When a 5-atom Pd cluster on bare ZrN(100) (lowest heaped or upright form) is calculated with r2SCAN+rVV10 (remark: the program warned about an electronic state), the shortest Pd-Pd bond length in the cluster is 2.67 Å, the distance to the nearest surface N atom is 2.09 Å, the Bader charge transfer from the cluster to the support (positive when the cluster loses electrons) is -1.70 e, the cluster net spin magnetic moment from Hirshfeld analysis is 0.0 μ_B and the adhesion energy of the cluster to the support, without cluster relaxation energy (positive = attractive) is 10.69 eV.